According to DFT (r2SCAN), an O vacancy near the interface of SiO₂ on Si₃N₄ (4.0 Å into the amorphous SiO2 from interface 1, at a site bonded to 2 Si) (remark: one site in one model; shallow levels aren't counted) has a most stable charge state over the full E_F range of the a-Si₃N₄ bandgap of 0.00 e.